formula & system & method & remark & distance between the attacked La and the leaving O [angstrom] & La(attacked)–Cl(molecule) distance [angstrom] & internuclear distance r from the transferred H to the Cl of the attacking molecule [angstrom] & distance between the leaving O and the transferred H [angstrom] \\
\hline
amorphous-phase LaAlO$_3$ & reaction La-O + HCl → La-Cl + H-O of one molecule with one La-O bond, at one 2.5 Å bond picked for a low transition state, with the attacked La bonded to 6 O, and the leaving O to 1 Al and 3 La at angles of 91°, 111° and 141° to the bond, in the product & r2SCAN+rVV10 & a learned potential made the glass; other bonds change too; the molecule falls apart with no barrier & 3.78 & 2.81 & 1.89 & 0.99 \\